compound & symmetry & method & real part of the dielectric function at 633 nm & ε$_2$ at 633 nm \\
\hline
cubic VFeRu$_2$ & Fm$\bar{3}$m & DFT-r2SCAN & 13 & 43 \\
orthorhombic V$_4$CrRu$_3$ & Pmmm & DFT-r2SCAN & 17 & 36 \\
trigonal PtAgAu & P3m1 & DFT-r2SCAN & -11 & 16 \\
tetragonal ScNb$_4$C$_4$ & I4/m & DFT-r2SCAN & 3.7 & 21 \\